OH-terminated amorphous SiO2 (4.1 OH nm⁻²), reaction O-H* + Mo(NtBu)2(NMe2)2 → O-Mo(NtBu)2(NMe2)* + HNMe2 (Mo(NtBu)2(NMe2)2 = bis(tert-butylimido)bis(dimethylamido)molybdenum) at a full inhibitor layer of bis(dimethylamino)dimethylsilane (bound by SiMe2(NMe2)2 + H* → SiC4H12N* + C2H7N; 2.1 per nm²), 1.45 nm² cell / rev-vdW-DF2//r2SCAN+rVV10 (remark: not checked against measurements; one patch of a glass that a learned potential made; the slab has a lower form) / reaction energy from the separated reactants to the adsorbed products: 0.01 eV / reaction energy between isolated reactants and isolated products: 0.45 eV